First-principles data

At the DFT (PBEsol) level, θ-TaN (partner: Ni(111), face: (1 0 0)) shows a DFT-PBEsol W_adh for the interface with Ni(111) of 5.81 J/m2 and a PBEsol wetting ratio with Ni(111) of 1.25.